First-principles data

* α-cristobalite SiO2(101) with 4.9 single silanols per nm², reaction O-BEt2* + NH3 → O-BEt(NH2)* + C2H6 (co-reactant's ligand exchange; following O-H* + BEt3 → O-BEt2* + C2H6; the grafted B is bonded to one O of the surface), 1.63 nm² cell: transition-state theory on HSE06-D3(BJ)//r2SCAN+rVV10 with a CCSD(T) cluster correction (remark: r2SCAN+rVV10 missed its lab check on barriers) log10 of the reaction rate per free site (s⁻¹) from the gas phase at 1 Torr and 100 °C -10.7, log10 of the reaction rate per free site (s⁻¹) from the gas phase at 1 Torr and 200 °C -8.2, log10 of the reaction rate per free site (s⁻¹) from the gas phase at 1 Torr and 300 °C -6.6, log10 of the reaction rate per free site (s⁻¹) from the gas phase at 1 Torr and 400 °C -5.4, log10 of the rate constant (s⁻¹) for reaction from the adsorbed state at 100 °C -10.4, log10 of the rate constant (s⁻¹) for reaction from the adsorbed state at 200 °C -5.7